Calculated properties

When Cu2IrO3 (space group C2/m, no. 12) is calculated with DFT-r2SCAN, the width of the photon-energy interval showing hyperbolic behaviour is 0.00 eV, the chroma C* is 9, the CIELAB lightness is 55, the CIELAB a* is 3, the yellowness (b*) is -8 and the lowest plasma energy ħω_p over all polarisations is 1.09 eV.